First-principles data

formula, space group, case, functional, remark, result
Cr1 Mn1 O8 V2, C2/m, -1% (001) biaxial strain, DFT (LDA), doubtful, average DOS within approximately ±0.4 eV of the Fermi level 0.337 states/eV per atom
La3TiAl2O9, P4/mmm, +2% biaxial strain in the (001) plane, DFT (PBE), -, average DOS within approximately ±0.4 eV of the Fermi level 0.169 states/eV per atom; spin polarization near E_F 41.74 %; maximum local spin moment 0.593 μB
Mg2 O4 V1, Fd3̄m, +1.2% [001]/[110] shear strain, DFT (LDA), doubtful, average DOS within approximately ±0.4 eV of the Fermi level 0.378 states/eV per atom; spin polarization near E_F 97.14 %
C1 Ge1 Si2, P3m1, under 4 GPa, DFT (LDA), -, average DOS within approximately ±0.4 eV of the Fermi level 0.277 states/eV per atom
Li3FeN2, Ibam, at 8 GPa, DFT (PBE), -, average DOS within approximately ±0.4 eV of the Fermi level 0.345 states/eV per atom; spin polarization near E_F -35.21 %; maximum local spin moment 0.644 μB
C2 Ti1 V1, Imma, -, LDA (VWN), -, average DOS within approximately ±0.4 eV of the Fermi level 0.421 states/eV per atom
Fe3NiB2, Cmcm, -, DFT (LDA), -, average DOS within approximately ±0.4 eV of the Fermi level 0.714 states/eV per atom; spin polarization near E_F -24.21 %; maximum local spin moment 2.191 μB
TaNbMo2Ir4Si4, Pm, -, DFT (PBE), -, average DOS within approximately ±0.4 eV of the Fermi level 0.510 states/eV per atom; spin polarization near E_F 2.89 %; maximum local spin moment 0.421 μB